First-principles data

Compound & Space group & System & Theory & Remark & Electron affinity [eV] \\
\hline
(110) Te4 Tl4 Zr1 surface & C2/m & 4.0 Å film & DFT-HSE06 & - & 3.3 \\
Rb2KCoH6 & Fm-3m & (110) surface, 8.8 Å film & HISS & - & 1.5 \\
(11$\bar{2}$0) ordered GeS$_{0.5}$Te$_{0.5}$ surface & R3m & 6.0 Å film & optB86b-vdW & - & 4.3 \\
(11$\bar{2}$0) K1 Sc1 Se2 surface & R$\bar{3}$m & 9.9 Å film & DFT (LDA) & - & 3.3 \\
(001) Be1 F3 Rb1 surface & P2$_{1}$2$_{1}$2$_{1}$ & 6.3 Å film & DFT-r2SCAN & - & 0.4 \\
Cu2GeS3 & Cmc21 & (010) surface, 9.6 Å film & DFT-HSE06 & - & 3.9 \\
(001) Bi1 In1 S3 surface & Pnma & 19.5 Å film & SG4 & - & 4.1 \\
(11$\bar{2}$0) Ba1 Sn1 Zn1 surface & P6$_{3}$/mmc & 9.3 Å film & GAM & - & 2.9 \\
(100) ordered Si$_{0.5}$Ge$_{0.25}$Sn$_{0.25}$ surface & Ama2 & 6.0 Å film, hydrogen-capped & sX-LDA & - & 3.5 \\
(010) Fr1 I3 Zn1 surface & Cmc2$_{1}$ & 7.4 Å film & DFT-PBEsol & - & 2.6 \\
(001) ordered Sn$_{0.5}$Ge$_{0.25}$Si$_{0.25}$ surface & P2$_{1}$/m & 14.0 Å film, hydrogen-capped & r2SCAN+rVV10 & - & 4.0 \\
WMoS2Te2 & - & neutral W vacancy in a sheet, 36-atom cell & DFT-PBEsol & doubtful & 4.2 \\
(010) As3 Ga1 In3 N1 surface & Cm & 8.1 Å film & DFT-r2SCAN & - & 4.3 \\
(110) Pb1 Sr3 Te4 surface & P4/mmm & 16.4 Å film & N12-SX & - & 2.7 \\
(100) F1 O1 Pu1 surface & P4/nmm & 7.8 Å film & DFT-HSE06 & doubtful & 1.1 \\
V2SnO6 & P-31m & (11-20) surface, 7.3 Å film & DFT-HSE06 & doubtful: this k-mesh is coarse for a metal & 5.0 \\